B2GP-PLYP-D3(BJ)//ωB97X-D3(BJ) run on dissociative electron attachment to gas-phase MoHF5 yielding MoF5⁻ + H (remark: not checked against measurements) finished: thermochemical threshold at 0 K = -2.16 eV
ωB97M-V//ωB97X-D3(BJ) run on gas-phase dissociative ionization e⁻ + InH(NMe2) → In(NMe2)⁺ + H + 2 e⁻ (remark: not checked against measurements) finished: thermochemical threshold at 0 K = 7.96 eV
r2SCAN-D4//ωB97X-D3(BJ) run on the gas-phase dissociative ionization e⁻ + MoOBr → MoBr + O⁺ + 2 e⁻ (remark: not checked against measurements) finished: thermochemical threshold at 0 K = 19.93 eV
B2GP-PLYP-D3(BJ)//ωB97X-D3(BJ) run on gas-phase dissociative ionization e⁻ + AlMe2(OPh) → AlMe2 + OPh⁺ + 2 e⁻ (remark: not checked against measurements) finished: thermochemical threshold at 0 K = 12.95 eV
r2SCAN-D4//ωB97X-D3(BJ) run on gas-phase dissociative electron attachment e⁻ + InCl2(OEt) → InCl2 + OEt⁻ (remark: not checked against measurements) finished: thermochemical threshold at 0 K = 1.16 eV
ωB97M-V//ωB97X-D3(BJ) run on dissociative electron capture by gaseous MoOBr3 to give MoOBr2 + Br⁻ (remark: not checked against measurements) finished: thermochemical threshold at 0 K = -0.69 eV
ωB97M-V//ωB97X-D3(BJ) run on O⁻ formation from gaseous BiOCl by electron-induced ion-pair dissociation, leaving BiCl⁺ (remark: not checked against measurements) finished: thermochemical threshold at 0 K = 9.96 eV
CCSD(T)//ωB97X-D3(BJ) run on gas-phase dissociative electron attachment e⁻ + TiCl(OEt) → TiCl⁻ + OEt (remark: not checked against measurements; a structure keeps a stray imaginary mode) finished: thermochemical threshold at 0 K = 3.84 eV